amorphous ternary oxide containing gallium and zinc in a mole ratio of 5 to 1, O atom (bonded to 3 Ga; 2.98 Å from the defect) at interstitial H (charge -1; as H on metal; nearest metals Ga at 1.6 Å, Ga at 2.6 Å, Ga at 2.7 Å, Ga at 2.8 Å and Zn at 2.9 Å); r2SCAN meta-GGA (remark: such values missed their lab check; a learned potential made the glass; usually not the lowest form at this charge); NQCC C_Q for ¹⁷O 5.72 MHz; asymmetry η_Q of the quadrupole coupling tensor 0.03
glassy In2O3, O atom (bonded to 4 In at 2.13 to 2.30 Å), defect-free, quenched sample 6; LAK on r²SCAN geometries (remark: such values missed their lab check; a learned potential made the glass); NQCC C_Q for ¹⁷O 2.49 MHz
amorphous ternary oxide containing gallium and zinc in a mole ratio of 1 to 5, O atom (bonded to 4 Zn; to 5 Zn without the defect; 1.88 Å from the defect) at interstitial H (charge -1; as a hydroxyl; nearest metals Zn at 2.5 Å, Zn at 2.6 Å, Zn at 2.7 Å, Zn at 2.8 Å and Zn at 2.9 Å); r2SCAN meta-GGA (remark: such values missed their lab check; a learned potential made the glass; metals trap two of the electrons, and in HSE06 such forms are almost never as stable as charge +1; includes a lasting rearrangement of the glass); NQCC C_Q for ¹⁷O 3.87 MHz; asymmetry η_Q of the quadrupole coupling tensor 0.69
amorphous In-Zn oxide (In:Zn = 1:3), O atom (bonded to 3 In and 1 Zn; 3.00 Å from the defect) at an O vacancy (charge +2; the missing O was bonded to 2 In and 2 Zn; nearest metals Zn at 2.1 Å, Zn at 2.5 Å, In at 2.5 Å, Zn at 2.9 Å and In at 2.9 Å); HSE06 on r²SCAN geometries (remark: such values missed their lab check; a learned potential made the glass; includes a lasting rearrangement of the glass); NQCC C_Q for ¹⁷O 2.72 MHz